Within LDA, Ti13Se12S14 [P-3m1] is found to have a rigidity modulus of 35 GPa and a tensile modulus of 86 GPa. Th4Ge3Bi [Pm-3m] was studied in r2SCAN+rVV10, where its rigidity modulus equals 50 GPa and its tensile modulus equals 126 GPa. Within r2SCAN+rVV10, K3Zn4InF12 [Im-3m] is found to have a rigidity modulus of 39 GPa and a tensile modulus of 102 GPa. Y2WIr3 [R-3m] was studied in r2SCAN, where its rigidity modulus equals 88 GPa and its tensile modulus equals 231 GPa. La3Bi5O12 [P-1] was studied in r2SCAN+U, where its rigidity modulus equals 28 GPa and its tensile modulus equals 72 GPa. Within r2SCAN+rVV10, Ca4Bi4UO13 [P4/m] is found to have a rigidity modulus of 11 GPa and a tensile modulus of 31 GPa. Ti12V2Mo2N15 [Immm] was studied in r2SCAN, where its rigidity modulus equals 191 GPa and its tensile modulus equals 469 GPa. Within r2SCAN, PbZrO4 [I41/a] is found to have a rigidity modulus of 42 GPa and a tensile modulus of 116 GPa. MnCoRhSb [P4/nmm] was studied in r2SCAN, where its rigidity modulus equals 80 GPa and its tensile modulus equals 209 GPa. Mg3Al2O6 [R-3m] was studied in r2SCAN, where its rigidity modulus equals 76 GPa and its tensile modulus equals 183 GPa. SrPdO3 [Pnma] was studied in r2SCAN+rVV10, where its rigidity modulus equals 70 GPa and its tensile modulus equals 183 GPa. NaAgAu2Hf2O6 [C2/m] was studied in r2SCAN, where its rigidity modulus equals 36 GPa and its tensile modulus equals 97 GPa.